Computed values

When Ti2SrOF5 (I4mm, no. 107) is calculated with r²SCAN, the magnetization M is 0.00 μB/atom.
We ran r2SCAN+U on CrAg2F6 (C2, no. 5) (remark: the magnetic order is undecided) and found that its magnetization M is 0.22 μB/atom.
When Sn2IF3 (Cmcm, no. 63) is calculated with r²SCAN, the magnetization M is 0.00 μB/atom.
We ran r²SCAN on InEu3O (Pm-3m, no. 221) and found that its magnetization M is 0.00 μB/atom.
We ran r²SCAN on AlBe2LiF8 (C2/m, no. 12) and found that its magnetization M is 0.00 μB/atom.
We ran r2SCAN+U on CoCuLa4O8 (C2/m, no. 12) (remark: the magnetic order is undecided) and found that its magnetization M is 0.00 μB/atom.
When HfAg2Cl4F2 (Fmmm, no. 69) is calculated with r²SCAN, the magnetization M is 0.00 μB/atom.
We ran r2SCAN+U on W2FeLiO8 (C2/c, no. 15) and found that its magnetization M is 0.00 μB/atom.